PtSe$_2$, 2D sheet by LDA → electron affinity (EA) 4.61 eV
tetragonal PbTiO$_3$ (P4mm), ε$_{biax}$ = +0.5% in the (001) plane by revTPSS (remark: doubtful: the result may have an error that comes from the set-up or the analysis) → electron effective mass 0.78 mₑ
ZrVW (Imma), -0.5% biaxial strain in the (001) plane by PBE → D(E) averaged from about 0.2 eV below to about 0.2 eV above E$_F$ 1.188 states/eV per atom, strain-induced change in total energy 0.583 meV/atom, average in-plane normal stress (+ tensile, − compressive) -1.055 GPa
Ba3GeO5 (I4/mcm), +1.5% biaxial strain in the (001) plane, other dimensions held by PET-OMat-S (machine-learned potential) → strain-induced change in total energy 3.474 meV/atom, average in-plane normal stress (+ tensile, − compressive) 1.993 GPa
Ti$_3$MoAl$_8$ (Amm2) by PBEsol → volume 15.4 Å3/atom
rhombohedral GeTe by r²SCAN (remark: without LO-TO splitting) → highest Γ-point phonon frequency 155 cm⁻¹; vs measured: highest zone-centre phonon = 122 cm⁻¹ (rhombohedral, A1 mode, Raman)
SnWS$_4$ (P2/m) by rev-vdW-DF2 → formation energy per atom -0.54 eV/atom
Mo$_2$Ti$_2$CN (Pm) by MACE-MPA-0 (machine-learned potential) → volume 12.3 Å3/atom
YSc$_2$InN$_4$ (Cmme) by PBE → electron effective mass 0.27 mₑ
SnPt$_4$Se$_{10}$, 2D sheet by PBEsol → electron affinity (EA) 4.44 eV
K2SbNbO6 (P4/mmm) by PBEsol → calculated density 5.123 g cm⁻³, ⟨d$_{NN}$⟩ 2.151 Å, lattice parameter a 3.985 Å, c-axis lattice parameter 7.936 Å, mean distance between the antimony site and the 6 closest atoms 1.992 Å
ordered Ga$_{1.5}$Al$_{0.5}$NSb (Pmm2) by PET-OMAD-S (machine-learned potential) → polycrystalline shear modulus in the Voigt-Reuss-Hill approximation 26.25 GPa, VRH Young's modulus 70.59 GPa